First-principles data

ZrVO4F (space group C2/m, monoclinic), Nb substituting for vanadium, 1 of 4 replaced by r²SCAN => calculated largest energy gap near the Fermi level 3.225 eV, calculated energy gap between occupied and unoccupied states 3.225 eV
Sr6Mg2N (space group Fm-3m, cubic), neutral interstitial Sr, 36-atom cell, μ_i = μ_i(pure element) by HSE06 (remark: doubtful: it includes the strain energy of another functional's geometry) => E_form 2.37 eV
TiAgIn, (11-20) surface slab, t ≈ 9 Å, outermost Ag atoms replaced with Hg by HSE06 => work function 4.46 eV
super-Cmcm indium antimonide, vanadium substituting for In (site 2 of 2), 1 of 12 replaced by r²SCAN => DOS within ~0.4 eV of E_F 0.325 states/eV per atom, spin polarization P close to the Fermi level 6.79 %, net magnetic moment of the simulation cell (spin only) 2.733 Bohr magnetons, highest spin moment of any atom 2.514 Bohr magnetons
Ti3GaC (space group Cmmm, orthorhombic), neutral antisite Ti on the Ga sublattice, 30-atom cell, μ_i = μ_i(pure element) by r²SCAN => E_form 1.28 eV
IrIn3(001) (space group Cmcm, orthorhombic), d_slab = 8.7 Å by r²SCAN => mean distance to the closest neighbouring atom 2.748 Å, slab thickness between the outermost nuclei 7.664 Å, shortest interatomic distance 2.723 Å
Ca2RhZn3 (space group R-3m, rhombohedral), neutral vacant Rh site, 24-atom cell, μ_i = μ_i(pure element) by LAK (remark: doubtful: it includes the strain energy of another functional's geometry) => E_form 2.15 eV
In6PAsSb4 (space group P1, triclinic), Te substituting for Sb (site 3 of 4), 1 of 8 replaced by r²SCAN => unit-cell edge length a 4.572 Å, b 7.369 Å, cell length c 11.88 Å, average distance from the impurity site to the 4 nearest atoms 2.963 Å, relative change in volume per atom 1.083 %
Mg3Ir2PtIn3(10-10) (space group P-62m, hexagonal), d_slab = 19.7 Å by r²SCAN => work function 4.12 eV
Ba2ScZrO6 (space group Fm-3m, cubic) by r²SCAN => DOS within ~0.4 eV of E_F 0.711 states/eV per atom
Zn2GeSiN4 (space group Pm, monoclinic), neutral vacant Zn site (4-fold site), 32 atoms/cell by CAM-B3LYP => calculated largest energy gap near the Fermi level 2.905 eV, calculated energy gap between occupied and unoccupied states 2.106 eV
Pt7Ag5 (space group P2/m), neutral Pt-on-Ag antisite (next to 8 Ag and 4 Pt), 24-atom cell by r2SCAN-L => DOS within ~0.4 eV of E_F 0.900 states/eV per atom